Simulation summary

| formula | symmetry | system | functional | remark | work function [eV] |
|---|---|---|---|---|---|
| ScCoNiGe2 | I-4m2 | (100) surface, 3.8 Å film | PBEsol | - | 4.29 |
| Ta3Mo8 | C2/m, No. 12 | (110) facet, 8.3 Å thick layer | SG4 | - | 3.97 |
| Fe6Co | - | (11-20) film, about 10 Å thick ({321} on the underlying cubic axes) | LDA | - | 4.38 |
| BaIrNiSi2 | I-4m2, No. 119 | (100) facet, 8.0 Å thick layer | LDA | - | 3.44 |
| V2FePt3 | Cmmm, No. 65 | (010) facet, 11.3 Å thick layer | PBEsol | not the ground state; doubtful | 4.91 |
| Hf5Ru4In | P4/mmm, No. 123 | (110) facet, 6.7 Å thick layer | r²SCAN | - | 4.35 |
| CaMg3Zn | P2_1/m, No. 11 | (010) facet, 4.3 Å thick layer | PBEsol | - | 3.18 |
| Ir2Rh | I4/mmm | (100) surface, 4.0 Å film | r²SCAN | - | 4.60 |
| Mn2Co3Si | Cmmm, No. 65 | (010) facet, 11.9 Å thick layer | r²SCAN | - | 4.73 |
| Zr3Pd5 | P4/mmm, No. 123 | (110) facet, 9.7 Å thick layer | PBEsol | - | 4.17 |
| La2AsSe | P4/mmm, No. 123 | (110) facet, 9.1 Å thick layer | HISS | doubtful | 2.67 |
| Sc2PdSi2 | - | (100) film, about 13 Å thick (on the ordered crystal's own axes), with Mg for the outermost Sc | rev-vdW-DF2 | - | 4.16 |